When cubic InMo4Se8 [F-43m, No. 216] (uniaxial strain ∥ [110]: +1.5%) is calculated with PET-OMat-S (machine-learned potential), the energy relative to the unstrained cell is 1.126 meV/atom and the uniaxial stress, positive in tension is 1.142 GPa.

We ran PET-OMAD-S (machine-learned potential) on a sheet of Sn2Ge2P2IBr (-0.75% biaxial strain in its plane) and found that its energy relative to the unstrained cell is 0.590 meV/atom and its mean in-plane stress, positive in tension is -0.577 N/m.

When Co5Pd3 [C2/m] (-3% uniaxial strain along [010]) is calculated with PET-OMat-S (machine-learned potential), the energy relative to the unstrained cell is 9.326 meV/atom and the uniaxial stress, positive in tension is -8.311 GPa.

When L11 CuPt (biaxially strained by +1% in the (0001) plane) is calculated with PET-OMAD-S (machine-learned potential), the energy relative to the unstrained cell is 3.057 meV/atom and the mean in-plane stress, positive in tension is 3.555 GPa.